Relaxed structures from a DFT study of the reaction O-H* + AlBr3 → O-AlBr2* + HBr (first ligand exchange) on hydroxylated α-Al2O3(0001), with 15.3 bridging OH per nm²

They can include metastable forms and reference structures, such as a clean host or a free molecule. Learned potentials proposed many of the starting structures, and made any amorphous part.

A slab (Al50Br2H20O84), relaxed in r2SCAN+rVV10 with the first 35 atoms held:
156
Lattice="12.5758 0 0 -6.2879 10.891 0 0 0 22.5" pbc="T T F"
Al 0.001 0 6
Al 8.085 1.556 6
Al 3.594 3.112 6
Al -0.897 4.668 6
Al 7.187 6.224 6
Al 2.696 7.78 6
Al -1.796 9.335 6
O 11.002 0.59 6.137
O 1.299 1.069 6.137
O 3.871 1.453 6.137
O 6.511 2.146 6.137
O 9.383 2.625 6.137
O -0.621 3.009 6.137
O 2.019 3.702 6.137
O 4.892 4.181 6.137
O 7.464 4.565 6.137
O -2.472 5.258 6.137
O 0.401 5.737 6.137
O 2.972 6.121 6.137
O 5.612 6.814 6.137
O -4.091 7.293 6.137
O -1.519 7.677 6.137
O 1.121 8.369 6.137
O 3.994 8.848 6.137
O 6.565 9.233 6.137
O -3.37 9.925 6.137
O -0.498 10.404 6.137
O 2.074 10.789 6.137
Al 5.391 1.038 7.002
Al 0.899 2.594 7.002
Al 8.984 4.149 7.002
Al 4.492 5.705 7.002
Al 0.001 7.261 7.002
Al -4.49 8.817 7.002
Al 3.594 10.373 7.002
Al 2.696 0.52 7.281
Al 10.781 2.076 7.283
Al 6.288 3.63 7.28
Al 1.796 5.185 7.282
Al -2.692 6.742 7.282
Al 5.39 8.301 7.279
Al 0.897 9.854 7.279
O 4.276 0.062 8.278
O 6.79 0.555 8.27
O 9.6 0.933 8.278
O -0.217 1.624 8.281
O 2.296 2.117 8.277
O 5.105 2.489 8.275
O 7.867 3.181 8.286
O 10.381 3.672 8.279
O 0.615 4.044 8.28
O 3.377 4.736 8.281
O 5.891 5.233 8.28
O 8.695 5.599 8.284
O -1.115 6.287 8.281
O 1.4 6.779 8.274
O 4.209 7.158 8.282
O 6.966 7.846 8.285
O -3.094 8.337 8.278
O -0.284 8.709 8.274
O 2.486 9.401 8.279
O 4.994 9.895 8.282
O -4.774 10.269 8.277
Al 8.087 1.547 9.147
Al 7.186 6.226 9.146
Al 2.69 7.778 9.137
Al 0.006 0.008 9.152
Al 3.592 3.107 9.155
Al -0.895 4.666 9.159
Al -1.791 9.33 9.154
Al 5.376 1.027 9.605
Al 0.899 2.602 9.62
Al 8.981 4.15 9.615
Al 4.477 5.708 9.607
Al -0.002 7.254 9.616
Al -4.482 8.826 9.608
Al 3.595 10.375 9.616
O 6.701 2.016 10.437
O 4.714 4.085 10.449
O 1.309 8.271 10.439
O 8.365 0.12 10.463
O 11.186 0.479 10.473
O 1.113 0.969 10.469
O 3.864 1.68 10.451
O 9.194 2.521 10.467
O -0.625 3.234 10.468
O 2.208 3.599 10.474
O 7.436 4.798 10.485
O -2.295 5.148 10.469
O 0.216 5.626 10.469
O 2.971 6.351 10.471
O 5.778 6.701 10.498
O 8.296 7.186 10.461
O -1.521 7.899 10.461
O 3.822 8.735 10.481
O 6.573 9.466 10.455
O -3.184 9.815 10.466
O -0.682 10.296 10.461
Al 6.276 3.58 11.313
Al 2.703 0.525 11.399
Al 10.78 2.08 11.4
Al 1.808 5.178 11.44
Al -2.687 6.742 11.395
Al 5.422 8.325 11.357
Al 0.902 9.857 11.391
Al -0.02 0.033 11.729
Al 8.064 1.584 11.726
Al 3.564 3.148 11.738
Al -0.915 4.691 11.732
Al 7.18 6.27 11.716
Al 2.651 7.79 11.683
Al -1.815 9.358 11.727
O 5.136 2.684 12.506
O 6.936 0.454 12.594
O 9.596 1.112 12.574
O -0.432 1.543 12.633
O 2.453 1.998 12.609
O 7.634 3.146 12.576
O 10.516 3.566 12.599
H 8.404 3.74 12.602
O 0.613 4.215 12.589
O 3.202 4.673 12.616
O 8.688 5.769 12.573
O -1.329 6.213 12.623
O 1.52 6.688 12.563
H -0.575 6.828 12.642
O 6.769 7.789 12.603
O -2.95 8.226 12.598
H 7.516 8.411 12.646
O -0.27 8.885 12.56
O 2.289 9.305 12.605
O 5.138 9.76 12.606
H 3.019 9.945 12.641
O -4.772 10.437 12.571
O -2.217 10.878 12.619
H 4.821 0.604 12.653
H 0.316 2.164 12.675
O 4.222 7.292 12.671
O 5.999 5.227 12.756
H 6.495 4.743 13.443
H 4.154 7.876 13.448
H 5.534 9.504 13.444
H 7.246 0.215 13.47
H 9.773 1.318 13.491
H 2.805 1.771 13.474
H 5.309 2.831 13.45
H -1.724 3.314 13.463
H 0.802 4.44 13.501
H 8.853 5.988 13.49
H 1.722 6.607 13.507
H -2.602 7.963 13.454
H -0.084 9.078 13.479
H -4.597 10.683 13.479
Al 4.319 5.564 13.584
Br 5.158 4.03 15.354
Br 3.19 6.817 15.374

A slab (Al50Br2H20O84), relaxed in r2SCAN+rVV10 with the first 35 atoms held:
156
Lattice="12.5758 0 0 -6.2879 10.891 0 0 0 22.5" pbc="T T F"
Al 0.001 0 6
Al 8.085 1.556 6
Al 3.594 3.112 6
Al -0.897 4.668 6
Al 7.187 6.224 6
Al 2.696 7.78 6
Al -1.796 9.335 6
O 11.002 0.59 6.137
O 1.299 1.069 6.137
O 3.871 1.453 6.137
O 6.511 2.146 6.137
O 9.383 2.625 6.137
O -0.621 3.009 6.137
O 2.019 3.702 6.137
O 4.892 4.181 6.137
O 7.464 4.565 6.137
O -2.472 5.258 6.137
O 0.401 5.737 6.137
O 2.972 6.121 6.137
O 5.612 6.814 6.137
O -4.091 7.293 6.137
O -1.519 7.677 6.137
O 1.121 8.369 6.137
O 3.994 8.848 6.137
O 6.565 9.233 6.137
O -3.37 9.925 6.137
O -0.498 10.404 6.137
O 2.074 10.789 6.137
Al 5.391 1.038 7.002
Al 0.899 2.594 7.002
Al 8.984 4.149 7.002
Al 4.492 5.705 7.002
Al 0.001 7.261 7.002
Al -4.49 8.817 7.002
Al 3.594 10.373 7.002
Al 2.698 0.52 7.281
Al 10.78 2.078 7.281
Al 6.288 3.629 7.28
Al 1.796 5.187 7.282
Al -2.691 6.742 7.282
Al 5.388 8.298 7.277
Al 0.898 9.853 7.281
O 4.275 0.065 8.278
O 6.79 0.56 8.277
O 9.599 0.937 8.285
O -0.218 1.623 8.284
O 2.298 2.116 8.279
O 5.108 2.488 8.275
O 7.873 3.178 8.284
O 10.383 3.67 8.283
O 0.615 4.044 8.28
O 3.378 4.732 8.281
O 5.891 5.224 8.27
O 8.703 5.602 8.28
O -1.115 6.287 8.283
O 1.398 6.778 8.276
O 4.204 7.16 8.28
O 6.971 7.846 8.281
O -3.094 8.337 8.28
O -0.285 8.709 8.278
O 2.476 9.405 8.274
O 4.995 9.9 8.278
O -4.776 10.266 8.28
Al 0.003 0.008 9.143
Al 7.192 6.212 9.137
Al 8.078 1.559 9.157
Al 3.6 3.107 9.156
Al -0.894 4.668 9.159
Al 2.679 7.779 9.158
Al -1.791 9.334 9.155
Al 5.393 1.039 9.612
Al 0.906 2.603 9.616
Al 8.987 4.144 9.623
Al 4.479 5.689 9.603
Al -0.005 7.259 9.623
Al -4.479 8.816 9.604
Al 3.579 10.398 9.599
O 5.805 6.699 10.429
O 3.793 8.775 10.436
O 8.357 0.122 10.467
O 11.191 0.464 10.494
O 1.128 0.959 10.458
O 3.879 1.681 10.46
O 6.701 2.036 10.465
O 9.211 2.508 10.481
O -0.617 3.232 10.467
O 2.21 3.596 10.47
O 4.713 4.07 10.459
O 7.462 4.788 10.462
O -2.291 5.143 10.48
O 0.218 5.631 10.474
O 2.988 6.354 10.472
O 8.285 7.194 10.483
O -1.533 7.895 10.465
O 1.311 8.246 10.463
O 6.558 9.454 10.465
O -3.186 9.816 10.462
O -0.689 10.292 10.456
Al 5.346 8.275 11.213
Al 2.73 0.528 11.39
Al 10.801 2.074 11.396
Al 6.296 3.625 11.414
Al 1.809 5.198 11.41
Al -2.696 6.738 11.418
Al 0.877 9.832 11.378
Al 0.048 0.027 11.716
Al 8.069 1.561 11.726
Al 3.581 3.143 11.73
Al -0.914 4.689 11.735
Al 7.165 6.233 11.705
Al -1.83 9.348 11.731
Al 2.723 7.802 11.766
O 6.916 0.445 12.584
H 4.853 0.589 12.645
O 9.62 1.04 12.618
O -0.403 1.534 12.612
O 2.451 2.004 12.599
O 5.117 2.67 12.578
O 7.671 3.08 12.625
O -2.042 3.538 12.611
O 0.627 4.22 12.578
O 3.183 4.663 12.624
O 6.014 5.141 12.556
O 8.678 5.794 12.585
O -1.328 6.206 12.632
O 1.585 6.674 12.623
O 4.287 7.489 12.594
O 6.73 7.847 12.603
O -2.974 8.23 12.605
H 7.507 8.448 12.627
O -0.3 8.858 12.554
O 2.195 9.31 12.604
O -4.719 10.425 12.553
O -2.202 10.883 12.616
H 0.336 2.163 12.668
H 8.402 3.716 12.682
H 3.939 5.272 12.668
H -0.587 6.834 12.666
O 5.289 9.805 12.766
H 2.792 10.036 12.803
H 4.53 10.365 13.001
H 2.81 1.741 13.45
H 7.179 0.208 13.476
H 9.709 1.388 13.51
H 5.293 2.916 13.487
H -1.684 3.295 13.469
H 0.796 4.462 13.489
H 6.193 5.068 13.502
H 8.767 5.994 13.519
H 1.945 6.43 13.481
H -2.656 7.977 13.474
H -0.072 9.032 13.467
H -4.589 10.654 13.474
Al 5.265 8.191 13.867
Br 6.31 6.705 15.415
Br 4.019 9.394 15.485
